Computed values

* Nb2TiHfN4 [P2/m, monoclinic], [001] axis strained uniaxially by -0.5%: LAK volume 10.9 Å³/atom
* ZrGeSi4N8 [F-43m, cubic]: PET-MAD-S 1.6+D3(BJ) (machine-learned potential) volume 9.3 Å³/atom
* Y6ZnSiN8 [Pm, monoclinic]: MACE-MPA-0+D3(BJ) (machine-learned potential) (remark: without LO-TO splitting) highest zone-center phonon 777 cm-1
* FeSi-type ruthenium monosilicide [P2_13, cubic]: PET-OMat-S (machine-learned potential) bulk modulus 192 GPa